Calculated properties

When the recoil ejection of SiCl3 from the surface of clean Si(100)-p(2×2) (buckled dimers) + 6.8 HCl/nm² (kick along the outward normal to the group SiCl3 as a whole, which has 1 Si-Si bond to the surface and whose Si lies 1.03 Å below the highest atom, 1.18 nm² cell at 0 K) is calculated with RPBE on r²SCAN geometries (remark: the same calculation in r2SCAN missed its lab check on differences between elements' cohesive energies), the frozen-atom removal energy (to take neutral SiCl3 far away with every atom frozen) is 2.37 eV.